## Rh(111) with adsorbed H$_{2}$
rev-vdW-DF2 results
nearest-neighbour H_ads–Rh_surf distance: 1.67 Å
intra-adsorbate H–H bond length: 0.95 Å